According to r2SCAN+rVV10, a 5-atom Mo cluster on monolayer WSe2 (lowest form found, unreacted with the surface) (remark: this method missed its lab check; rests on an intact structure that is metastable against reacting with the surface) has an energy to detach one atom as an isolated adatom of 3.45 eV and an energy to split into adsorbed clusters of 3 and 2 atoms of 4.26 eV.